According to MN15-L, scandium incorporated on the tungsten sublattice in monoclinic WP2 (25% Sc doping) (remark: doubtful: the average over energy may be far from the value at the Fermi level itself, and can even change the other way) has an electronic density of states near the Fermi level (within about 0.4 eV) of 0.269 states/eV per atom.

At the DFT-HSE06 level, InMg4Sr2Ge3 (#115) shows an electronic density of states near the Fermi level (within about 0.4 eV) of 0.208 states/eV per atom.

At the r2SCAN+rVV10 level, Hf6NiTe2 (P31m) shows an electronic density of states near the Fermi level (within about 0.4 eV) of 0.564 states/eV per atom.

At the DFT-PBEsol level, bismuth incorporated on the tellurium sublattice (4-fold site) in SnAsTe3 (#2) (substituted fraction x = 1/18) shows an electronic density of states near the Fermi level (within about 0.4 eV) of 0.337 states/eV per atom.

At the r2SCAN+SOC level, GaTi4C3 MAX phase shows an electronic density of states near the Fermi level (within about 0.4 eV) of 0.244 states/eV per atom.

According to r2SCAN+SOC, InPtPdCa2 (#5) has an electronic density of states near the Fermi level (within about 0.4 eV) of 0.371 states/eV per atom.

At the DFT-HSE06 level, Cd substituting for Mg (13-fold site) in Mg2Si (Pnma) (1 in 32) shows an electronic density of states near the Fermi level (within about 0.4 eV) of 0.151 states/eV per atom.

According to DFT-HSE06, palladium incorporated on the gold sublattice in Zn3AuSr4 (#25) (substituted fraction x = 1/4) has an electronic density of states near the Fermi level (within about 0.4 eV) of 0.643 states/eV per atom.

At the WC level, Al3PdIr2Zr3 (#189) shows an electronic density of states near the Fermi level (within about 0.4 eV) of 0.447 states/eV per atom.

According to DFT-PBEsol, neutral antisite calcium on the lanthanum sublattice in Sn2Pt4LaCa (#187) (32 atoms per supercell) has an electronic density of states near the Fermi level (within about 0.4 eV) of 0.491 states/eV per atom.

At the DFT-PBEsol level, lithium incorporated on the copper sublattice (site 2 of 2) in SnCu3 (#139) (substituted fraction x = 1/24) shows an electronic density of states near the Fermi level (within about 0.4 eV) of 0.275 states/eV per atom.

At the DFT-r2SCAN level, a neutral bismuth-site vacancy (3-fold site) in Bi5Au3Sb (#157) (27 atoms per supercell) shows an electronic density of states near the Fermi level (within about 0.4 eV) of 0.441 states/eV per atom.